According to LAK ΔSCF on r2SCAN geometries, a metal with a share of the trapped electrons at an O vacancy holding one H (charge -1; with two electrons trapped on metals) in reduced-density amorphous InGaZnO$_{4}$ (ρ = 5.24 g cm⁻³) (remark: not checked against measurements; a learned potential made the glass; some sites may ionize in a larger cell; some sites include a lasting rearrangement of the glass; most sites are probably less stable than at charge +1) has a 1-standard-deviation spread of the In 3d XPS chemical shift over the 28 sites at which that atom is indium of 0.36 eV.